Simulation summary

When a neutral nitrogen vacancy (next to 1 Si) in rhombohedral Zr3Si3N8 [R3] (28-atom simulation cell) is calculated with HSE06@PBE, the calculated widest gap in the density of states around E_F is 1.831 eV, the calculated E_gap (HOMO-LUMO) is 1.006 eV, the total magnetic moment per cell is 1 μ_B and the maximum local spin moment is 0.194 μ_B.

When a freestanding sheet of monoclinic BiSbTe3 [P2/m] (2L) is calculated with vdW-DF-cx, the EA is 4.48 eV.

When the rhombohedral ordered Ga0.5Al0.5P(11-20) surface [R3m] (7.7 Å thick film) is calculated with PBEsol, the surface energy γ is 0.92 J m-2.

We ran PBE on the hexagonal HfMoN2(11-20) surface [P-6m2] (4.5 Å thick film) and found that its average nearest-neighbour interatomic distance is 2.047 angstrom, its height difference between the highest and lowest nuclei in the film is 3.004 angstrom and its minimum nearest-neighbour distance is 2.021 angstrom.

When ZnGaPS [R3m] is calculated with HSE06@PBE, the calculated lowest direct band-gap energy E_dir is 2.784 eV.

We ran r2SCAN on Ag2ZnSiS4 [Pc] and found that its ρ is 4.364 g cm⁻³, its average nearest-neighbour interatomic distance is 2.255 angstrom, its cell length a is 6.426 angstrom, its cell parameter along the b axis is 6.549 angstrom, its unit cell dimension c is 10.15 angstrom and its angle β between the conventional lattice vectors a and c is 128.8 °. Experiment gives it a density of 4.366 g/cm³ (monoclinic, calculated from X-ray cell).

When a neutral sulfur-on-selenium antisite defect (site 2 of 4) in monoclinic Pt3TeSSe4 [Cm] (27-atom simulation cell) is calculated with GFN1-xTB (tight binding), the near-Fermi-level density of states (DOS, window half-width ≈ 0.4 eV) is 0.188 states/eV per atom.

When a neutral zirconium vacancy (site 3 of 3) in trigonal Zr10Al6O [P-31m] (34-atom simulation cell) is calculated with PBE, the near-Fermi-level density of states (DOS, window half-width ≈ 0.4 eV) is 0.905 states/eV per atom.

When LiH [Fm-3m] is calculated with GW (G0W0@PBE), the calculated energy band gap is 4.78 eV.

We ran PBE on the γ-MoC(11-20) surface (8.8 Å thick film) and found that its near-Fermi-level density of states (DOS, window half-width ≈ 0.2 eV) is 0.466 states/eV per atom.

We ran revPBE on a slab cut parallel to the (111) plane of Au (≈9 Å thick, Au → Mo substitution at the outermost Au sites) and found that its magnetization M is 0.00 μB per atom.

When a neutral niobium-on-tantalum antisite defect (site 1 of 2) in monoclinic Ta2NbVO10 [Pm] (28-atom simulation cell) is calculated with PBEsol, the calculated widest gap in the density of states around E_F is 1.609 eV and the calculated E_gap (HOMO-LUMO) is 1.609 eV.